DFT results

the reactant complex of the gas-phase protolysis RuOF4 + CH3OH → RuO(CH3O)F3 + HF, singlet by ωB97X-D3(BJ) => length of the Ru–F bond that is cleaved in the reaction 1.86 Å, Mayer bond order of the Ru–F bond broken in the reaction 0.78, length of the H–O bond that is cleaved in the reaction 0.97 Å, Mayer bond order of the H–O bond broken in the reaction 0.94, ruthenium–oxygen distance for the bond that the reaction forms 2.31 Å, Mayer bond order (MBO) of the Ru–O bond created during the reaction 0.36